Simulation summary

ZnNa2S2 (Ibam), element: Na, temperature: 600, vacancies: 2
functional: PET-MAD, by classical dynamics
remark: perhaps an upper limit
log10 of Na's tracer diffusion coefficient (or its upper limit) at 600 K with 2% of its sites empty, in dynamics under a universal potential: -5.99 cm²/s